Computed values

| crystal | symmetry | functional | remark | E<sub>form</sub> [eV/atom] | observed |
|---|---|---|---|---|---|
| monoclinic K<sub>6</sub>Cu<sub>2</sub>IBr<sub>3</sub> | C2 | HSE06 hybrid DFT | - | -1.07 | - |
| ZnGa2GeN4 | I-42m | r2SCAN meta-GGA | - | -0.49 | - |
| orthorhombic MgCd<sub>2</sub>Hg<sub>2</sub>S<sub>5</sub> | Imm2 | DFT (PBEsol) | - | -0.62 | - |
| rhombohedral Sr<sub>2</sub>SbCl | R-3m | BEEF-vdW | - | -1.63 | - |
| hexagonal SrZrO<sub>3</sub> (SZO) | P6<sub>3</sub>/mmc | r2SCAN meta-GGA | - | -3.47 | SrZrO3 (Pnma): formation enthalpy = -1767.3 kJ/mol (298 K) |
| orthorhombic BaMnN<sub>3</sub> | Cmcm | r2SCAN meta-GGA | - | -0.62 | - |
| orthorhombic Pt<sub>2</sub>CuAl | Cmmm | DFT-LDA | - | -0.67 | - |
| orthorhombic SrEuPt<sub>2</sub>Ge<sub>6</sub> | Amm2 | r2SCAN meta-GGA | - | -0.68 | - |
| ZrSn2S2Se4 | P3m1 | rSCAN | doubtful: it includes the strain energy of another functional's geometry | -0.82 | - |
| tetragonal Sc<sub>3</sub>OsRuAu | I4/mmm | SCAN+rVV10 | - | -0.80 | - |
| LiSrBi | P4/nmm | r2SCAN meta-GGA | - | -1.01 | - |
| HgGa4P4Te | R3m | AM05 | doubtful: it includes the strain energy of another functional's geometry | -0.28 | - |
| cubic TlKHgTe | F-43m | PET-OMat-S (machine-learned potential) | - | -0.50 | - |
| TiSn3SSe7 | P3m1 | HSE06+D3(BJ) | - | -0.65 | - |
| cubic Cd<sub>3</sub>Nd | Fm-3m | DFT (PBEsol) | not the ground state | -0.30 | - |
| rhombohedral Sn<sub>2</sub>Ge<sub>5</sub>Pb | R3m | optB88-vdW | - | 0.13 | - |
| Al2AsSb | R3m | vdW-DF-cx | doubtful: it includes the strain energy of another functional's geometry | -0.28 | - |
| tetragonal Co<sub>4</sub>PtAl<sub>5</sub> | P4/mmm | optB88-vdW | doubtful: it includes the strain energy of another functional's geometry | -0.65 | - |
| orthorhombic W<sub>2</sub>TiMoTe<sub>8</sub> | Pmm2 | HSE06 hybrid DFT | doubtful: it includes the strain energy of another functional's geometry | -0.29 | - |
| monoclinic Zn<sub>6</sub>Ta<sub>3</sub>VO<sub>16</sub> | Cm | r2SCAN+D3(BJ)-ATM | - | -2.29 | - |
| trigonal Mg<sub>3</sub>CdO<sub>4</sub> | P3m1 | r2SCAN meta-GGA | - | -2.44 | - |
| trigonal Pt<sub>2</sub>Ga<sub>2</sub>Al | P-3m1 | DFT-LDA | - | -0.75 | - |
| rhombohedral Rb<sub>2</sub>InBiCl<sub>6</sub> | R3 | HSE06 hybrid DFT | - | -1.47 | - |
| cubic ScNbW<sub>4</sub> | F-43m | PET-OMAD-S (machine-learned potential) | - | 0.02 | - |
| hexagonal MoWN<sub>2</sub> | P-6m2 | r2SCAN meta-GGA | - | 0.00 | - |
| TaWTi2C4 | R3m | PET-OMAD-S (machine-learned potential) | - | -0.65 | - |
| FeNbF6 | Fm-3m | DFT (PBEsol) | - | -2.58 | - |
| ZrSn5N8 | R-3m | DFT-LDA | - | -0.38 | - |
| B19 MoIr | - | DFT-LDA | - | -0.36 | - |
| tetragonal HfZrV<sub>2</sub>Ge<sub>2</sub> | I4mm | DFT (PBEsol) | - | -0.70 | - |
| hexagonal TiMoTe<sub>4</sub> | P-6m2 | HSE06 hybrid DFT | doubtful: it includes the strain energy of another functional's geometry | -0.51 | - |
| orthorhombic Al<sub>5</sub>Ga | Cmmm | r2SCAN meta-GGA | - | 0.03 | - |